Within PET-OMat-S (machine-learned potential), Y4PdZn2Al (space group R-3m, rhombohedral) (remark: without LO-TO splitting) is found to have a highest zone-center phonon frequency of 240 cm-1.
Within SevenNet-l3i5 (machine-learned potential), NbMoSi4 (space group C2/m) (at 6 GPa) (remark: without LO-TO splitting) is found to have a highest zone-center phonon frequency of 473 cm-1.